DFT results

formula & functional & remark & Ea (diffusion, incl. any defect formation) [eV] \\
\hline
bulk diffusion of Re in Mo & DFT-r2SCAN & this method missed its lab check & 4.57 \\